Computed values

GaN, substitutional Mn on the Ga site (Mn_Ga) by DFT (r2SCAN) → d_min(Mn–N), q = -1 2.05 Å, off-centre displacement of the Mn atom at charge -1 0.02 Å